Calculated properties

| formula | system | functional | remark | result |
|---|---|---|---|---|
| surface-hydroxylated (0001) α-Al$_{2}$O$_{3}$ (areal density of bridging OH = 15.3 nm⁻²) | C atom (bonded to H, 2 C and La; one of 15 alike) of intact adsorbed LaCp3, areal coverage of 0.73 per square nanometer | r2SCAN ΔSCF on r2SCAN+rVV10 geometries | its lab check passed, but had no case like this; less sure, as electrons probably drifted into a level that the hole pulls down | binding energy E$_{b}$ of the carbon 1s level with respect to the vacuum level of the surface without adsorbates (calibrated to one measured line) 288.20 eV |
| gas-phase protolysis RuCp2 + HBr → RuCpBr + CpH | - | ωB97X-D3(BJ) | - | Ru–C bond distance (reacting bond, first reactant) 2.17 Å; MBO(Ru–C) for the reacting bond in the first reactant 2.44; Hirshfeld partial charge on the Ru atom of the first reactant 0.30 e; H–Br interatomic distance for the bond undergoing reaction in the second reactant 1.42 Å; H-Br Mayer BO (reacting bond, reactant 2) 0.99 |
| wet-etch step in which aqueous HF$_{2}$⁻ and NH$_{4}$⁺ together break the Si-O bond of the SiO$_{2}$ model Si(OSiH$_{3}$)(OH)$_{2}$-OH | microsolvated by 3 additional H2O, c(preassociated etchant) = 1 mol/L, associative path | B3LYP-D4/C-PCM | this method missed its lab check | G(top) − G(bottom) at 25 °C for the two points that set the ωB97M-V barrier 46.3 kJ mol⁻¹ |
| 4H-silicon carbide | complex formed by a Cl-on-C substitution and a Mg-on-Si substitution, charge-state-specific ground-state geometry | r2SCAN | not checked against measurements | relaxation volume ΔV$_{rel}$ of the +1 charge state, Fermi energy at the valence band edge 15.7 Å3; defect relaxation volume in charge state +1 at E$_{F}$ = E$_{CBM}$ 16.1 Å3; dE_f/dε_∥ ((001) biaxial strain, tension positive, charge state +1, E$_{F}$ = E$_{VBM}$) -425 meV/%; strain sensitivity of the defect formation energy under [100] uniaxial tensile stress, signed minimum over orientations (q = +1, Fermi level at VBM) -215 meV/%; formation energy change per unit tensile strain under [100] uniaxial stress, highest value over orientations, q = +1, E$_{F}$ at the valence band maximum -148 meV/% |
| gas-phase ion-pair formation e⁻ + Co(CO)2(NO)(NMe3) → Co(CO)2(NMe3)⁺ + NO⁻ + e⁻ | - | ωB97M-V//ωB97X-D3(BJ) | not checked against measurements; spin-contaminated | reaction threshold energy from thermochemistry at 0 K 7.19 eV |
| gas-phase abstraction Ru(cymene)(tmm) + F → Ru(cyclo[C(CH(CH3)2)CHCHC(CH2)CHCH])(tmm) + HF | cymene: p-cymene, tmm: trimethylenemethane | PBE0-D3(BJ)//ωB97X-D3(BJ) | the same calculation in ωB97M-V missed its lab check on activation energies | ΔH‡ (298 K, doublet path, vs. separated reactants) -162.1 kJ mol⁻¹ |
| amorphous SiO2 with 4.1 OH per nm² | band of the O-H stretch of weakly hydrogen-bonded OH bonded to Si (one mode per cell) at the reacting site before the step O-H* + O-Ru(C5H5)* → (O)2Ru* + CpH (earlier: RuCp2 binds at O-H and loses Cp as CpH), 1.5 nm² cell | rev-vdW-DF2 | one small patch, and a learned potential made the glass | average length of the stretching bonds 0.975 Å |
| non-crystalline In–Ga–Zn oxide with [In]:[Ga]:[Zn] = 1:2:1 | In atom (neighbours O at 2.04, 2.12, 2.15, 2.16, 2.21 and 2.61 Å; nearest metal Ga at 3.03 Å; 4.93 Å from the defect) at an O vacancy holding one H (charge 0; as H on metal; the missing O was bonded to 2 Ga and 1 Zn; nearest metals Zn at 1.7 Å, Ga at 1.9 Å, Ga at 1.9 Å, Ga at 3.1 Å and Zn at 3.3 Å) | HSE06 on r2SCAN geometries | a learned potential made the glass; it may ionize in a larger cell; this form is never the stable one in HSE06 | s contribution to the local spin moment in the PAW sphere 0.008 electrons; α minus β p-electron population in the atom's PAW sphere 0.003 electrons; l = 2 spin population in the atom's PAW augmentation sphere 0.001 electrons |
| rutile germanium dioxide | Y-on-Ge substitution, charge 0, spin 1/2, about Cs symmetry, nucleus: Ge with 6 O at 1.83 to 1.96 Å, 1.96 Å from the atom with the most spin | HSE06 | - | C$_{Q}$(⁷³Ge) 17.5 MHz; η$_{Q}$ 0.80; net unpaired spin inside the atomic Voronoi polyhedron -0.008 electrons; atomic s spin population ρ$_{s}$ (PAW sphere) -0.002 electrons; net p-electron spin within the atom's projector augmented-wave sphere -0.007 electrons; d contribution to the site's PAW-sphere spin magnetisation -0.002 electrons |
| β-Si3N4(0001) with 6.0 NH2 and 6.0 NH per nm² | reaction N-H* + SiH2(NMe2)2 → N-SiH2(NMe2)* + HNMe2 (first ligand exchange), 1.50 nm² cell | r2SCAN+rVV10 | not checked against measurements | reactant adsorption energy (negative if bound) -0.56 eV; E(separated products) − E(separated reactants) -0.34 eV; final-state energy with the by-product desorbed, referenced to the isolated reactants (best site found) -0.43 eV; energy of the adsorbed products relative to the separated reactants, prior to desorption -0.61 eV; energy cost of releasing the product molecule from the surface into the gas phase 0.26 eV |
| the reaction BH3* → BH2* + H* on Ru(0001) precovered with 1.3 hfac per nm² | 1.59 nm² cell, hfac: hexafluoroacetylacetonate | r2SCAN+rVV10//rev-vdW-DF2 | the same calculation in rev-vdW-DF2 missed its lab check on clean surfaces' barriers; any barrier to entering the layer is left out | transition-state energy referenced to the vapor-phase reactant -3.11 eV |
| oxidation of the Si–Si bond in the silicon cluster model SiH$_{2}$F-SiH$_{3}$ by ClO⁻ in aqueous solution | 3 additional explicit water molecules, 1 M etchant, stepwise oxidation | PBE0-D3(BJ)/SMD//B3LYP-D4 | this method missed its lab check; no saddle was found, so a constrained structure stands in for it | ΔG of TS1 for Si-O bond formation at 25 °C with respect to the separate reactants 41.6 kJ mol⁻¹ |
| hydroxylated wurtzite-structure ZnO(10$\bar{1}$0) slab with 3.0 on-top OH, 3.0 bridging OH and 3.0 H$_{2}$O per nm² | reaction O-H* + WF6 → O-WF5* + HF (first ligand exchange), surface cell area 1.34 nm² | ωB97M-V//r2SCAN+rVV10 | not checked against measurements | best-site reaction energy including product desorption, from separated reactants to separated products (best of the sites found) -0.94 eV |
| thermal ALD of Rh on Rh(111) from Rh(Me-amd)(CO)2, then HCHO | doses: 10 Pa for 2 s then 100 Pa for 10 s, with 5 s purges, Me-amd: N,N'-dimethylacetamidinate | a mean-field microkinetic model on rev-vdW-DF2 (worse than guessing on published processes) | this model missed its lab check; the model has no sink for the precursor's carbon, so any that stays limits growth; no growth of Rh, with solid C favoured; that may be false, as this functional puts deposition too far uphill | net Rh atom uptake per ALD cycle at 200 °C 0.0053 atoms/nm² |
| dissociation of adsorbed CH$_{3}$N(CH)CH$_{2}$ into adsorbed CH$_{3}$N(CH)CH and H on Pt(111) | - | r2SCAN+rVV10//rev-vdW-DF2 | not checked against measurements | ΔE$_{rxn}$ (species adsorbed separately) -0.10 eV |
| surface reaction SiH$_{3}$SiH* → SiH$_{3}$* + SiH* on the Si termination of HfSi(210) indexed with b < c < a | - | harmonic transition-state theory on rev-vdW-DF2 | this method missed its lab check on barriers; an adsorbate has partly split | log10(k$_{f}$/s⁻¹) at 200 °C 6.6; log10(k$_{f}$/s⁻¹) at 300 °C 7.7; log10(k$_{f}$/s⁻¹) at 400 °C 8.4 |
| Hf(NMe2)4 adsorbed on fluorinated hexagonal La2O3(0001), with 15.0 F per nm² | coverage 0.83 per nm², intact | r2SCAN+rVV10 | not checked against measurements; one of several forms of this termination; the surface is metastable, as it has a lower form | ΔE$_{ads}$ (negative means binding) -1.98 eV |
| bixbyite indium oxide | complex formed by a Ti-on-In substitution and an In monovacancy, In sites: CN = 6 to O, d$_{avg}$ = 2.18 Å, and CN = 6 to O, d$_{avg}$ = 2.19 Å, M = 1 μB (q = -1), 0 μB (q = -2), metastable at q = -1 | HSE06 | one charge is never the lowest (negative U); the host also self-traps holes; such energies were too low in their lab check | vertical emission energy for radiative hole capture at charge state -2 0.55 eV |
| amorphous InGaO_x (In/Ga = 3/1) | O atom (bonded to 2 In and 1 Ga; to 3 In and 1 Ga without the defect; 3.50 Å from the defect) at interstitial H (charge +1; as a hydroxyl; nearest metals Ga at 2.5 Å, In at 2.5 Å, Ga at 2.7 Å, In at 2.7 Å and Ga at 3.0 Å) | r2SCAN | not checked against measurements; a learned potential made the glass; includes a lasting rearrangement of the glass; without the cell's charged background, about 0.2 eV higher per unit of positive charge; with the core hole its sign may differ | O 1s XPS binding energy shift (initial-state approximation) referenced to the mean of all O sites in the defect-free film -0.67 eV; defect-induced initial-state shift in the O 1s binding energy of the same atom -0.66 eV |
| Si–N bond cleavage in the silicon nitride cluster model Si(NHSiH$_{3}$)$_{2}$(NH$_{2}$)-NHSiH$_{3}$ by HF with H$_{3}$PO$_{4}$ in aqueous solution | microsolvated by 3 additional H2O, c(preassociated etchant) = 1 mol/L, associative path | ωB97M-V/SMD//B3LYP-D4 | this method missed its lab check | electronic energy of the exit-channel complex relative to the separated-reactant asymptote -175.0 kJ mol⁻¹ |
| V_O defect in the interface region of GeO$_{2}$ on Ge(110) | a-GeO$_{2}$, 4.4 Å from interface 1, 2-Ge-bonded site, E$_{F}$ at Ge VBM, chemical potential from the O$_{2}$ molecule | HSE06 | one site in one model; not checked against measurements | defect formation energy in charge state +2 3.94 eV; defect formation energy in charge state +1 4.04 eV; defect formation energy in charge state 0 2.90 eV |
| Ge on Ga's site with added H near the interface of Si3N4 on the polar faces of GaN | 3.2 Å into the GaN from interface 1, the Ga face, (0001), of GaN against Si3N4 | r2SCAN | one site in one model; not checked against measurements | H trapping energy relative to the H interstitial 4.9 Å into GaN (positive = bound), E$_{F}$ = E$_{C}$ of GaN 0.38 eV |
| amorphous Al$_{2}$O$_{3}$ film on bixbyite-phase In$_{2}$O$_{3}$(001) | O vacancy with added F (charge +1; 1.4 Å into the amorphous Al2O3 from the interface; nearest its centre are F at 0.0 Å, Al at 1.7 Å and O at 2.5 Å) in a stack | PBEsol on HSE06 geometries | atoms' shifts narrowly missed their lab check; one small model of the interface | defect-induced In 3d core-level binding-energy shift without final-state effects, for an individual atom 3.3 Å from the defect centre 0.31 eV; defect-induced O 1s core-level binding-energy shift without final-state effects, for an individual atom 3.4 Å from the defect centre 0.15 eV; defect-induced O 1s core-level binding-energy shift without final-state effects, for an individual atom 3.5 Å from the defect centre 0.36 eV |
| monoclinic arsenic triselenide | Nb-on-As substitution, occupying 4e with 3 Se neighbours at an average 2.43 Å | r2SCAN+rVV10 with HSE06 band edges | such peaks were too low in GaN | peak photon energy emitted if electron capture by the +1 charge state is radiative 0.84 eV |
| polar orthorhombic (Pca21) Hf$_{0.5}$Zr$_{0.5}$O$_{2}$ | (101) layer under equibiaxial strain of +1%, one Hf$_{16}$Zr$_{16}$O$_{64}$ special quasi-random cell, domain-wall-free switching through Pbcm with oxygen displaced across the cation layers | PBEsol | the same calculation in r2SCAN+rVV10 missed its lab check; real films switch at far lower fields | intrinsic coercive field for forward switching, from the steepest slope of the energy path 17.3 MV/cm; homogeneous-switching coercive field from the path's steepest slope, backward 17.2 MV/cm |
| unsupported 6-cation-layer Hf$_{0.5}$Zr$_{0.5}$O$_{2}$ ($\bar{1}$11) slab cleaved from the monoclinic P21/c phase | Hf and Zr in alternate planes, bare, 2 Dy on Hf sites and 1 O vacancy per 44 Å² cell, dopants in the outermost cation layer | r2SCAN+rVV10 | not checked against measurements | Dy solution energy with bixbyite Dy$_{2}$O$_{3}$ as the Dy source and monoclinic HfO$_{2}$ as the sink -0.363 eV per Dy; change in vacuum-level offset upon doping (face nearer the dopants minus far face) -1.08 eV |
| bare β-Ga2O3(010) | Hf atom (bonded to 3 N and C, and to 2 O of the surface) of intact adsorbed HfCp(NMe2)3, coverage 0.73 per nm² | HSE06 ΔSCF on r2SCAN+rVV10 geometries | not checked against measurements; the surface is metastable, as it has a lower form; partly dissociated, with a bond stretched by over 18%; a bond of the surface opens; less sure for a transition metal in a compound | Hf 4f7/2 binding energy shift with respect to Hf coordinated by 3 N and 5 C in gas-phase CpHf(NMe2)3 2.14 eV |
| hydrogen-terminated Si$_{0.5}$Ge$_{0.5}$(100) (2×1 reconstruction, one hydrogen atom at each end of every dimer) | band of the symmetric C-H stretch of CH2 bonded to C and N (one mode per cell) at the reacting site after the step Si-H* + Hf(NEtMe)4 → Si-Hf(NEtMe)3* + HNEtMe, 1.2 nm² supercell | rev-vdW-DF2 | one random arrangement of the alloy; the product may have lower forms | ω$_{harm}$ 2832 cm-1 |
| non-crystalline In–Ga–Zn oxide with [In]:[Ga]:[Zn] = 1:3:6 | O atom (bonded to 2 In and 2 Zn; 3.69 Å from the defect) at interstitial H (charge -1; as H on metal; nearest metals Zn at 1.6 Å, Zn at 1.7 Å, Zn at 2.9 Å, Zn at 3.1 Å and Zn at 3.2 Å) | r2SCAN | not checked against measurements; a learned potential made the glass; usually not the lowest form at this charge; includes a lasting rearrangement of the glass; without the cell's charged background, about 0.2 eV higher per unit of positive charge; with the core hole its sign may differ | O 1s XPS binding energy shift (initial-state approximation) referenced to the mean of all O sites in the defect-free film 0.13 eV; defect-induced initial-state shift in the O 1s binding energy of the same atom -0.05 eV |
| non-crystalline In–Ga–Zn oxide with [In]:[Ga]:[Zn] = 2:1:3 | Zn atom (bonded to 4 O at 1.95 to 2.03 Å), defect-free, melt-quenched sample 4 | r2SCAN | such values missed their lab check; a learned potential made the glass | electric quadrupole interaction constant C_Q(⁶⁷Zn) 23.4 MHz; asymmetry parameter η of the electric field gradient tensor 0.17 |
| gaseous In(OOH)Cl2 | - | ωB97X-D3(BJ) | - | molecular dipole moment 1.37 D |
| amorphous GaZnO_x (Ga/Zn = 2/1) | 48 Ga atoms, defect-free, melt-quenched sample 6 | r2SCAN | not checked against measurements; a learned potential made the glass | rms deviation of per-atom initial-state Ga 1s shifts from their mean 0.19 eV; most negative deviation of the initial-state gallium 1s binding energy from its mean -0.47 eV; initial-state E$_{B}$,max − ⟨E$_{B}$⟩ for the Ga 1s level of these atoms 0.42 eV |